First-principles data

optB88-vdW predicts that CaCd₂Ag₂ intermetallic (space group No. 139) has a volume per atom of 23.8 Å³/atom.
r²SCAN+SOC gives AuAgZnIn intermetallic (space group No. 216) an average DOS within approximately ±0.2 eV of the Fermi level of 0.192 states/eV per atom and a mean Fermi velocity ⟨vF⟩ of 14.71 10⁵ m/s.
mBEEF gives Fe₂Co₄AlGaC₂ (space group No. 139) a net magnetic moment μ of 0.78 Bohr magnetons per atom.
r²SCAN predicts that Cd₄Mg₂STe₅ (space group No. 156) has a CBM effective mass of 0.14 m_e.